DFT results

DFT-r2SCAN run on Al replacing Si at the (112)[1-10] STGB in C11b WSi2, substituting for Si on the boundary plane, one solute atom per 0.82 nm² (remark: not checked against measurements; the solute relaxes over 1 Å off that site) finished: E_seg vs. substitutional solute in bulk WSi2 (E_seg < 0: segregation favored) = 0.13 eV